Computed values

With transition-state theory with Eckart tunneling on ωB97M-V//ωB97X-D3(BJ), we obtain for the gas-phase conversion of Ti(CH3O)I3 to Ti(CH3O)2I2 via protonolysis by CH3OH with release of HI (remark: this method missed its lab check on rates) a log10 P_rxn (per collision, T = 100 °C, high-pressure limit) of -6.2, a log10 P_rxn (per collision, T = 200 °C, high-pressure limit) of -5.9, a log10 P_rxn (per collision, T = 300 °C, high-pressure limit) of -5.8 and a log10 P_rxn (per collision, T = 400 °C, high-pressure limit) of -5.6.